Simulation summary

When a neutral vacancy on the O sublattice in MgCu<sub>6</sub>O<sub>8</sub> (magnesium copper oxide) (space group Fm-3m, #225) (30-atom cell) is calculated with DFT (r2SCAN), the density of states within about 0.4 eV of the Fermi level is 0.458 states/eV per atom. We ran r2SCAN+rVV10 on Cu substituting for Ni (4-fold site) in La<sub>2</sub>RuNi<sub>3</sub>Si<sub>4</sub> (lanthanum ruthenium nickel silicide) (space group P-4m2, #115) (16.7% Cu) and found that its density of states within about 0.4 eV of the Fermi level is 0.493 states/eV per atom. We ran DFT (PBEsol) on a (11-20)-oriented Nb<sub>3</sub>TiC<sub>2</sub>P<sub>2</sub> surface (space group P3m1, #156) (6.5 Å film) and found that its surface energy is 2.8 J/m². We ran DFT (PBEsol) on BaAu<sub>3</sub>Si (barium gold silicide) (space group I4mm, #107) and found that its density of states within about 0.4 eV of the Fermi level is 0.416 states/eV per atom. We ran DFT (LDA) on Ge substituting for In (site 3 of 3) in Ca2In8Ga (space group Cmmm) (1 in 24) and found that its density of states within about 0.4 eV of the Fermi level is 0.459 states/eV per atom. When the (110) surface of Ta2MoPd (space group P4/mmm) (11.4 Å film) is calculated with r2SCAN-L, the work function is 4.5 eV. When the (100) face of RhPt<sub>2</sub>B (rhodium platinum boride) (space group Pmmn, #59) (4.2 Å film) is calculated with HSE12s, the work function is 5.0 eV. When the (010) face of Ru-Pt-Ag compound Ru<sub>3</sub>Pt<sub>2</sub>Ag (space group Cm, #8) (5.4 Å film) is calculated with DFT (r2SCAN), the surface energy is 2.2 J/m². We ran hybrid DFT (HSE06) on Pt substituting for Ag (next to 11 Ag and 1 Al) in Ag-Al compound Ag<sub>6</sub>Al (space group C2/m, #12) (1 in 24) and found that its density of states within about 0.4 eV of the Fermi level is 0.244 states/eV per atom. We ran DFT (PBEsol) on Ga substituting for In in Bi<sub>3</sub>InSe<sub>6</sub> (bismuth indium selenide) (space group Cmc2<sub>1</sub>, #36) (1 in 4) and found that its substitution energy is -0.2 eV. When Sc<sub>6</sub>C<sub>2</sub>Bi<sub>3</sub> (space group I4/mmm, #139) is calculated with DFT (r2SCAN), the volume is 22 Å³ per atom. We ran SevenNet-l3i5 (machine-learned potential) on La2YIn3SeS5 (space group Cm) and found that its energy of mixing from La2YIn3S6 and La2YIn3Se6 in the C2/m structure is -3.721 meV/atom. When a neutral Al-on-Pd antisite (site 3 of 4) in Zr2Pd9Al (space group P4/mmm) (24-atom cell) is calculated with DFT (r2SCAN), the density of states within about 0.4 eV of the Fermi level is 0.432 states/eV per atom. We ran r2SCAN-L on the Ti-Ni-Al compound Ti<sub>4</sub>NiAl<sub>7</sub> (space group Immm, #71) and found that its theoretical band gap is 0.0 eV. When a neutral Cu vacancy (site 2 of 3) in Ca2YCu9 (space group C2/m) (36-atom cell) is calculated with DFT (r2SCAN), the density of states within about 0.4 eV of the Fermi level is 0.503 states/eV per atom. We ran DFT (PBEsol) on LaY<sub>6</sub>SbO<sub>12</sub> (space group R-3, #148) and found that its electron effective mass is 1.35 electron masses. When the Co-Pd-Ni compound CoPdNi<sub>4</sub> (space group Cm, #8) is calculated with r2SCAN+rVV10, the density of states within about 0.4 eV of the Fermi level is 1.030 states/eV per atom, the spin polarisation near the Fermi level is -72.56 % and the largest spin moment on one atom is 2.041 μB. When Al substituting for Si (next to 2 Nb, 9 Si and 3 W) in Nb<sub>2</sub>WSi<sub>6</sub> (niobium tungsten silicide) (space group C222, #21) (4.17% Al) is calculated with DFT (r2SCAN), the density of states within about 0.4 eV of the Fermi level is 0.294 states/eV per atom. When HfNi<sub>2</sub>Si<sub>2</sub> (hafnium nickel silicide) (space group I4/mmm, #139) is calculated with DFT (r2SCAN), the volume is 13 Å³ per atom. When a (11-20)-oriented SnPb<sub>2</sub>S<sub>2</sub>Se surface (space group P-3m1, #164) (8.4 Å film) is calculated with DFT (r2SCAN), the ionization energy is 4.6 eV. When Mg substituting for Cd (site 1 of 2) in HgCdSSe (space group Pm, #6) (1 in 8) is calculated with evGW0@r2SCAN (remark: doubtful: the k-mesh, or the interpolation on it, may be too coarse), the theoretical widest gap near the Fermi level is 0.534 eV and the theoretical gap between filled and empty levels is 0.534 eV. We ran DFT (LDA) on LaSnSe (lanthanum tin selenide) (space group I4/mmm, #139) and found that its theoretical band gap is 0.0 eV. We ran hybrid DFT (HSE06) on neutral La on the Pd site in LaPd<sub>2</sub>O<sub>4</sub> (lanthanum palladium oxide) (space group I4<sub>1</sub>/a, #88) (28-atom cell, from the pure elements) (remark: doubtful: it includes the strain energy of another functional's geometry) and found that its formation energy is -6.2 eV. When a neutral vacancy on the Cl sublattice (4-fold site) in a sheet of LiZnCl<sub>3</sub> (lithium zinc chloride) (40-atom cell) is calculated with r2SCAN+rVV10, the theoretical widest gap near the Fermi level is 2.656 eV and the theoretical gap between filled and empty levels is 1.468 eV.